DFT results

At the DFT-HSE06 level, the point defect Ir_Te (6-fold site) in Te4O9 (space group No. 148) (sublattice concentration 1/16) (remark: doubtful: it includes the strain energy of another functional's geometry) shows an energy of substitution of 2.45 eV.

At the DFT-HSE06 level, ordered MgGa0.5Al0.5InO4 (space group No. 8) shows a volume of 11.2 Å3/atom.

According to r²SCAN+rVV10, a sheet of CdMn2Br6 (space group C2/m) (2 layers) has a mean distance to the closest neighbouring atom of 2.699 Å, a thickness d from the bottommost to the topmost atom of 9.453 Å and an average layer spacing d_avg of 6.311 Å.

At the HSEsol level, the NbTiSi4(001) surface (space group No. 12) (slab thickness = 14.3 Å) (remark: doubtful: it includes the strain energy of another functional's geometry) shows a surface energy γ of 1.86 J m⁻².

At the DFT-HSE06 level, Ru substituting for Zr in monoclinic ZrO2 (space group P21/c) (25% Ru) shows a calculated largest energy gap near the Fermi level of 1.728 eV, a calculated occupied-unoccupied gap of 1.728 eV, a total spin magnetic moment of the cell of 2 μB and a largest atomic spin magnetic moment of 1.298 μB. Experiment gives undoped ZrO2 (monoclinic, P21/c) a band gap of 5.83 eV (direct).

At the DFT-r2SCAN level, GaIn3NAs3 (space group No. 1) shows a unit cell dimension a of 4.049 Å, a b-axis lattice constant of 6.996 Å and a unit-cell edge length c of 7.010 Å.

At the rSCAN level, Bi2GaTi3Zr3 (space group No. 189) shows a density of electronic states g(E) within roughly 0.4 eV on either side of the Fermi level of 0.469 states/eV per atom.

At the MACE-MPA-0 (machine-learned potential) level, the (100) surface of Fe2Pt2Pd5 (space group C2/m) (8.2 Å film) shows a surface energy γ of 1.79 J m⁻².

At the HISS level, HfIrCoIn (space group Imm2) shows a volume of 16.4 Å3/atom.

According to DFT-PBEsol, the point defect As_Ni (site 2 of 3) in Ni5Ba6O15 (space group No. 155) (sublattice concentration 1/5) has an energy of substitution of -1.99 eV.

At the RPA@r²SCAN level, Ta2Ni3Rh (space group Amm2) (remark: doubtful: it includes the strain energy of another functional's geometry) shows a ΔH_f of -0.33 eV atom⁻¹.

At the DFT-HSE06 level, the point defect Cl_O (site 1 of 4) in Rb2Se2O7 (space group No. 15) (sublattice concentration 1/28) shows a calculated largest energy gap near the Fermi level of 2.404 eV, a calculated occupied-unoccupied gap of 2.404 eV, a total spin magnetic moment of the cell of 1 μB and a largest atomic spin magnetic moment of 0.229 μB.

According to DFT-HSE06, a (010) slab of lithium ozonide (LiO3) (space group No. 44) (slab thickness = 7.5 Å) has a density of electronic states g(E) within roughly 0.2 eV on either side of the Fermi level of 0.139 states/eV per atom.

At the DD-PBE0 level, the point defect Cu_Zn in ZnMg2SSe2 (space group No. 36) (sublattice concentration 1/8) shows a calculated largest energy gap near the Fermi level of 2.226 eV, a total spin magnetic moment of the cell of 1 μB and a largest atomic spin magnetic moment of 0.474 μB.

At the r²SCAN+D3(BJ) level, the (110) surface of La3NOS2 (space group C2/m) (7.8 Å film) shows an EA of 1.53 eV.

According to DFT-r2SCAN, ordered HfSSe0.6Te0.4 (space group No. 8) (remark: doubtful: it includes the strain energy of another functional's geometry) has a ΔH_f of -1.56 eV atom⁻¹.

At the r²SCAN+rVV10 level, the point defect O_i^0 in SnInAg14 (space group No. 123) (supercell of 32 atoms) shows a density of electronic states g(E) within roughly 0.4 eV on either side of the Fermi level of 0.257 states/eV per atom.

At the DFT-HSE06 level, the point defect H_i^0 in tetragonal sodium thioantimonate (space group No. 114) (supercell of 32 atoms) shows a maximum host-atom displacement of 0.840 Å.

According to DFT-r2SCAN, Y3MgN (space group No. 221) has a unit cell dimension a of 4.880 Å.

At the DFT-r2SCAN level, WAs2 (space group Cmc21) shows a density of electronic states g(E) within roughly 0.2 eV on either side of the Fermi level of 0.179 states/eV per atom.

According to r²SCAN+SOC, the point defect Pt_Pd (site 1 of 3) in Ni5Pd3Ge4 (space group No. 6) (sublattice concentration 1/6) (remark: doubtful: it includes the strain energy of another functional's geometry) has an energy of substitution of 0.15 eV.

According to DFT-PBEsol, the point defect V_Tl^0 in TlCs2Cl5 (space group No. 107) (32-atom cell, μ_i = μ_i(pure element)) has an E_form of 3.67 eV.

According to DFT-PBEsol, Yb substituting for Ba in BaCrS3 (space group P63/mmc) (25% Yb) (remark: doubtful) has a density of electronic states g(E) within roughly 0.4 eV on either side of the Fermi level of 1.094 states/eV per atom, an electron spin polarization in an energy window around E_F of 39.57 % and a total spin magnetic moment of the cell of 7.042 μB.

At the r²SCAN+SOC level, the (010) surface of LaN2 (space group C2/c) (4.1 Å film) shows a density of electronic states g(E) within roughly 0.2 eV on either side of the Fermi level of 0.834 states/eV per atom.

At the DFT-PBEsol level, a (11-20) slab of calcium metagermanate (CaGeO3) (space group No. 148) (slab thickness = 7.7 Å) shows an EA of 3.30 eV.

At the MS-PBEl level, GaY2Te (space group No. 63) shows a density of electronic states g(E) within roughly 0.2 eV on either side of the Fermi level of 0.638 states/eV per atom.

At the DFT-r2SCAN level, the point defect Al_Ga in GaRh2BaAs (space group No. 107) (sublattice concentration 1/5) shows a density of electronic states g(E) within roughly 0.4 eV on either side of the Fermi level of 0.322 states/eV per atom.

According to DFT-PBEsol, the point defect P_As (5-fold site) in ordered Hf0.5Zr0.5GeAs (space group No. 99) (sublattice concentration 1/8) has a density of electronic states g(E) within roughly 0.4 eV on either side of the Fermi level of 0.331 states/eV per atom.

At the DFT-PBEsol level, the point defect Cd_Si in orthorhombic platinum silicide (space group No. 62) (sublattice concentration 1/16) shows a density of electronic states g(E) within roughly 0.4 eV on either side of the Fermi level of 0.232 states/eV per atom.

At the DFT-r2SCAN level, the MgLiKO2(100) surface (space group No. 12) (slab thickness = 9.3 Å) shows a surface energy γ of 0.83 J m⁻².

According to DFT-PBEsol, ordered In0.2Al0.8As0.8Sb0.2 (space group No. 8) has a hole eff. mass (directional harmonic avg.) of 0.218 m₀.

According to BLYP, the point defect V_Co^0 in Al3Co2Nb (space group No. 123) (supercell of 24 atoms) has a density of electronic states g(E) within roughly 0.4 eV on either side of the Fermi level of 0.529 states/eV per atom.